Calculated properties

Calculations on the etch step (*Ge)(*Si)SiCl2 + Cl(g) → (*Ge)SiCl3 + *Si• (Cl• breaking the Si-Si back bond; once the site has reacted with 1 Cl2) on Si0.5Ge0.5(100)(2×1) with one Cl per dimer atom (simulation cell with a 1.22 nm² cross-section parallel to the surface) with r2SCAN+rVV10 (remark: not checked against measurements; includes the strain of a crowded layer; one random arrangement of the alloy; the path was followed in a higher electronic state; without the halogen atom's spin-orbit coupling) yield an energy change from the separated reactants to the product of -2.56 eV. Calculations on Ga on Zr's site next to interstitial F in monoclinic ZrO2 (P21/c) (charge -2, on the O site with 3 Zr at 2.05 to 2.16 Å, atom: F with 3 Zr at 2.17 to 2.46 Å, 7 O at 2.38 to 2.80 Å and 1 Ga at 2.69 Å, part of the defect) with HSE06 ΔSCF on r2SCAN geometries (remark: such values missed their lab check, which had only other elements) yield a F 1s binding energy minus that of fluorine substituting for oxygen in charge state +1 of -1.91 eV. Calculations on CH3CHCH2* dissociating to CH3CCH2* + H* on Al/Cu-terminated θ-CuAl2(101) with r2SCAN+rVV10//rev-vdW-DF2 (remark: the same calculation in rev-vdW-DF2 missed its lab check) yield an activation energy (Ea) relative to the adsorbed reactant state of 0.99 eV and an ETS − E(gas-phase reactant) of 0.50 eV. Calculations on one V atom on a substrate-free GaS single layer with an isolated S vacancy in the uppermost S plane with rev-vdW-DF2 on r2SCAN+rVV10 geometries (remark: not checked against measurements; a trap on the path costs more to leave; from below, a trap on the path costs more to leave) yield a through-layer migration barrier for an atom landing on the upper face, relative to its landing site of 1.40 eV and an out-of-plane diffusion barrier across the sheet from the bottom side, from the landing site of 0.73 eV. With HISS, we obtain for the complex formed by the arsenic vacancy and arsenic-site carbon in As1 Ga1 (μ_tot(q = 0) = 0 μB, μ_tot(q = -1) = 1 μB, q = 0 in a metastable atomic configuration) (remark: one charge is never the lowest (negative U); such values missed their lab check) a structural relaxation energy of the q = 0 state from the atomic positions of the q = -1 state of 0.43 eV, a Huang–Rhys factor on the q = 0 potential energy surface, starting from the q = -1 structure of 33, a 1D effective phonon energy ħΩ, charge 0, 0/-1 CCD of 13 meV, a structural relaxation energy of the q = -1 state from the atomic positions of the q = 0 state of 0.47 eV, a Huang–Rhys factor on the q = -1 potential energy surface, starting from the q = 0 structure of 34 and a 1D effective phonon energy ħΩ, charge -1, 0/-1 CCD of 14 meV. With r2SCAN meta-GGA, we obtain for an O atom (bonded to 3 Zn; 3.90 Å from the defect) at interstitial H (charge +1; as a hydroxyl; nearest metals Zn at 2.4 Å, Zn at 2.4 Å, Zn at 2.6 Å, Ga at 2.8 Å and Zn at 2.8 Å) in a-In–Ga–Zn–O with cation ratio In:Ga:Zn = 1:3:6 (remark: not checked against measurements; a learned potential made the glass; includes a lasting rearrangement of the glass; without the cell's charged background, about 0.2 eV higher per unit of positive charge; with the core hole its sign may differ) an initial-state O 1s binding energy relative to the average for oxygen in the defect-free film of -0.79 eV and an initial-state ΔBE(O 1s) vs. the same atom without the defect of 0.04 eV. Calculations on one impact of a neutral 25 eV Xe atom on amorphous SiO2 covered with Si-CH3 at 4.1 per 100 Å² (θ = 0°, aim point 0.1 Å from the topmost Si atom, impact parameters 1.28 Å to H at 1.7 Å above the top and 1.40 Å to C at 0.8 Å above the top, T = 0 K) with r2SCAN molecular dynamics (remark: one trajectory, not a mean; a learned potential made the glass) yield a largest depth attained by Xe along the inward normal from the uppermost host atom (negative above it) of -0.50 Å, a smallest projectile–C internuclear distance during the collision of 2.57 Å, a smallest projectile–H internuclear distance during the collision of 2.22 Å, a smallest projectile–O internuclear distance during the collision of 2.12 Å and a smallest projectile–Si internuclear distance during the collision of 2.02 Å. With rev-vdW-DF2, we obtain for SiH2CH3 adsorbed on Si-terminated IrSi(011) (axes b < a < c) precovered with 2.5 CH2CHCH2 per nm² (1.57 nm² of surface per periodic cell) (remark: this method missed its lab check on clean surfaces) a ΔE_form with CH4, SiH4 and H2 gases as the energy reference of -1.43 eV and a shift in adsorption energy vs. the clean surface (positive if weaker) of -0.09 eV. With HSE06-D3(BJ)//r2SCAN+rVV10, we obtain for the ligand transfer F* + Al(CH3)3 → CH3* + AlF(CH3)2, which hands CH3 to a top Al atom (originally bonded to 3 O and 3 F; already with 2 CH3 in place of as many F) on (0001) surface of fluorinated α-Al2O3, 15.3 F atoms/nm² (simulation cell with a 1.37 nm² cross-section parallel to the surface) (remark: r2SCAN+rVV10 missed its lab check on barriers; a lower path may exist; a surface atom is also pulled from its site; other bonds change too; the saddle may be that of another motion) an activation barrier relative to the adsorbed state of 1.37 eV, a TS energy relative to separated reactants of 0.81 eV, an ETS − E_intermediate for the reverse step of 0.74 eV and an effective barrier including desorption, defined as the largest rise from any state to a later state of 2.18 eV. Calculations on a substitutional beryllium atom in Al (Fm-3m) with PBEsol on r2SCAN geometries (remark: not checked against measurements) yield a solution energy of Be relative to bulk Be of 0.67 eV. With r2SCAN+rVV10//rev-vdW-DF2, we obtain for Al(C2H5)2Cl* on Al/Ru-terminated RuAl(110) (remark: the same calculation in rev-vdW-DF2 missed its lab check on binding energies; some starts fell apart, so it may be short-lived; the slab's lower magnetic state isn't used) a free energy of adsorption with harmonic vibrational contributions at 200 °C and 10 Pa of -1.28 eV, a free energy of adsorption with harmonic vibrational contributions at 300 °C and 10 Pa of -0.98 eV and a free energy of adsorption with harmonic vibrational contributions at 400 °C and 10 Pa of -0.68 eV. Calculations on the gas-phase oxidative addition Rh(hfac)(CO)2 + N2H4 → Rh(hfac)(NH2)2(CO)2 (hfac: hexafluoroacetylacetonate) with transition-state theory with Eckart tunneling on PBE0-D3(BJ)//ωB97X-D3(BJ) (remark: the same calculation in ωB97M-V missed its lab check on rates; spin-contaminated; may be far slower at low pressure) yield a log10 of the high-pressure-limit rate constant (cm³ molecule⁻¹ s⁻¹) at 100 °C of -41.1, a log10 of the high-pressure-limit rate constant (cm³ molecule⁻¹ s⁻¹) at 200 °C of -35.4, a log10 of the high-pressure-limit rate constant (cm³ molecule⁻¹ s⁻¹) at 300 °C of -31.7 and a log10 of the high-pressure-limit rate constant (cm³ molecule⁻¹ s⁻¹) at 400 °C of -29.0. Calculations on one He atom in SnO2 glass (at one cell's bottleneck, in a ring of 5 Sn and 5 O atoms, centred 1.83 Å from the nearest atom of the undisturbed glass, closest contact He to O 2.13 Å) with transition-state theory on r2SCAN+rVV10 (remark: not checked against measurements; a learned potential made the glass; uncertain by an order of magnitude or more; a real film may be far more permeable) yield a log10 of that cell's dilute-gas permeability in mol/(m s Pa) at 25 °C of -32.3, a log10 of that cell's dilute-gas permeability in mol/(m s Pa) at 200 °C of -25.3 and a log10 of that cell's dilute-gas permeability in mol/(m s Pa) at 400 °C of -21.8. Calculations on an In atom (bonded to 6 O at 2.11 to 2.34 Å) in indium gallium oxide (amorphous, 2 In per 1 Ga) (quenched, defect-free, sample ID 6) with HSE06 on r2SCAN geometries (remark: such values missed their lab check, which had only other elements; a learned potential made the glass) yield a ¹¹⁵In NQCC (C_Q) of 128 MHz. Calculations on an F atom (bonded to C; one of 2 alike) of intact adsorbed CHF3 on clean monoclinic HfO2(-111) slab (areal coverage of 0.76 per square nanometer) with r2SCAN on r2SCAN+rVV10 geometries yield a Q_Bader of F (ground state) of -0.67 e, a Bader charge on F in the core-hole state, including the charge of the hole of 0.08 e, a Bader electrons gained by the adsorbate upon core-hole creation (overestimates the charge transfer) of 0.10 and a highest minus lowest initial-state F 1s core-level shift (CLS) among like atoms of 0.19 eV. Calculations on Si on Hf's site near the interface of monoclinic HfO2(001) on amorphous SiO2 (3.9 Å into the monoclinic HfO2 layer from interface 1, 7-fold coordinated by O) with HSE06 hybrid DFT (remark: one site in one model) yield a total spin magnetisation in charge state -2 of 0.00 μ_B, a shortest interatomic distance from the Si atom to a bonded neighbour, O, charge state -2 of 1.721 Å and an atomic charge of Si in the intrinsic atomic orbital basis, charge state -2 of 0.84 e.